When TiTaMoCo (F4̄3m) is calculated with RPA@r²SCAN, the formation energy from the elements is -0.20 eV/atom.
When In2Ga5P7 (R3m) (+1.5% uniaxial strain along [0001]) is calculated with PET-OMAD-S (machine-learned potential), the mean atomic volume is 21.8 Å^3/atom.
We ran optPBE-vdW on Ti₄S₂Se₅Te (P3m1) and found that its DOS within ~0.4 eV of E_F is 0.434 states/eV per atom.
When WNb5Al2 (P-4m2) is calculated with r²SCAN, the DOS within ~0.2 eV of E_F is 1.180 states/eV per atom.
We ran r²SCAN+D3(BJ) on C2H4N2S2 (P21/c) and found that its crystal density is 1.653 g/cc, its average nearest-neighbor distance is 1.178 Å, its lattice parameter a is 3.897 Å, its unit-cell parameter b is 7.774 Å, its unit-cell parameter c is 8.303 Å and its cell angle beta (conventional cell) is 106.3 deg.
When Ni2Ag2In5Bi (P3m1) is calculated with PET-OMat-S (machine-learned potential), the K_0 is 61 GPa.
When NiO (Fm-3m) (-0.8% biaxial strain in the (001) plane) is calculated with rigid-ion Morse (force field) (remark: not the ground state), the lowest zone-center optical phonon frequency (negative if imaginary) is 332.9 1/cm.
We ran r²SCAN on NaH₆PO₆ (P2₁2₁2₁) and found that its computed E_g (direct) is 6.021 eV.